## interstitial H in amorphous InGaZnO4 of low density (4.75 g/cm³)
HISS results
remark: a learned potential made the glass; not checked against measurements; some of its traps are shallow in r2SCAN, and may ionise in a larger cell
between-site standard deviation of E_OH − E_hydride (charge state -1, OH adjacent to two trapped electrons): 0.50 eV

## H at an interstitial site in amorphous In-Zn oxide (In:Zn = 5:1 at. ratio)
HSE06 results
remark: a learned potential made the glass; not checked against measurements; some of its traps are shallow in r2SCAN, and may ionise in a larger cell
between-site standard deviation of E_OH − E_hydride (charge state -1, OH adjacent to two trapped electrons): 0.38 eV

## H at an interstitial site in amorphous Ga-Zn oxide (Ga:Zn = 2:1 at. ratio)
DD-PBE0 results
remark: a learned potential made the glass; not checked against measurements; some of its traps are shallow in r2SCAN, and may ionise in a larger cell
between-site standard deviation of E_OH − E_hydride (charge state -1, OH adjacent to two trapped electrons): 0.42 eV

## hydrogen interstitial defect in amorphous In-Ga-Zn oxide of metal composition In:Ga:Zn = 2:1:1
r2SCAN results
remark: a learned potential made the glass; not checked against measurements; some of its traps are shallow in r2SCAN, and may ionise in a larger cell
between-site standard deviation of E_OH − E_hydride (charge state -1, OH adjacent to two trapped electrons): 0.41 eV